DFT results

Within r2SCAN+rVV10, C12H8Br2N2O2Ru (space group Pc) is found to have an electron effective mass for density of states calculations of 9.6 m₀, an effective conduction band density of states (300 K) of 7.4e+20 cm⁻³, an energy offset of the second conduction band from the first of 0.00 eV, a hole effective mass mh* of 4.3 m₀, a DOS effective mass m*_DOS (holes) of 5.5 m₀ and an effective valence band density of states (300 K) of 3.3e+20 cm⁻³.
Within r2SCAN+rVV10, C16H17AlBrNS (space group P-1, #2) is found to have an electron effective mass for density of states calculations of 6.1 m₀, an effective conduction band density of states (300 K) of 3.8e+20 cm⁻³, an energy offset of the second conduction band from the first of 0.03 eV, a hole effective mass mh* of 47 m₀, a DOS effective mass m*_DOS (holes) of 17 m₀ and an effective valence band density of states (300 K) of 1.7e+21 cm⁻³.